Computed values

At the HSE level, Ga2Ge2O7 [C2/c] (carriers: electrons) shows an effective mass m* of electrons along the axis of smallest mass from the HSE06 hybrid functional of 0.32 mₑ, a largest principal electron effective mass (HSE06) of 0.35 mₑ, an assured m*_DOS,e (HSE06) of 0.33 mₑ, a HSE06 Fermi surface complexity factor for electrons of 1, an assured electron complexity factor (HSE06) of 1 and a smallest HSE06-calculated vertical energy difference between the electron band and the next band near the CB edge of 2.37 eV.